First-principles data

We ran harmonic transition-state theory on r2SCAN+rVV10//rev-vdW-DF2 on the surface step MoO₂(acac)* → MoO₂* + acac* on the Mo(110) surface (acac: acetylacetonate) (remark: the same calculation in rev-vdW-DF2 missed its lab check on barriers; the barrier may be too low, as DFT didn't follow the whole path; an earlier saddle may be higher) and found that its log10 of the forward rate coefficient in s⁻¹ at 200 °C is 3.6, its log10 of the forward rate coefficient in s⁻¹ at 300 °C is 5.5, its log10 of the forward rate coefficient in s⁻¹ at 400 °C is 6.8 and its log10(k_rev/s⁻¹) at 300 °C, per site at unit coverages is 1.9. When Si₂Cl₆ adsorption on Ni-terminated δ-Ni₂Si(100), axes ordered b < a < c is calculated with rev-vdW-DF2, the change in zero-point energy upon adsorption is 0.02 eV, the q_Bader(ads) is -0.05 e, the ΔΦ_ads at an area of 1.05 nm² per adsorbate is -0.73 eV and the highest-frequency harmonic mode of the adsorbate is 580 1/cm. When an F atom (bonded to C, and to Ru of the surface) of intact adsorbed CF3 on clean (110) surface of RuAl (coverage = 1.00/nm2) is calculated with PBEsol ΔSCF on r2SCAN+rVV10 geometries (remark: its lab check passed, but had no case like this; at best metastable, as a reacted form is lower), the BE(F 1s) relative to the Fermi edge with single-line experimental calibration is 685.52 eV. We ran r2SCAN+rVV10 on an Ta(100) substrate with a pseudomorphic Al coating (2-layer film) and found that its Φ is 4.57 eV, its nearest-neighbour distance between first-layer atoms and substrate Ta atoms is 2.78 Å, its first-layer Bader charge per atom is 0.14 e and its magnitude of the Hirshfeld spin moment per top-layer atom is 0.00 μB.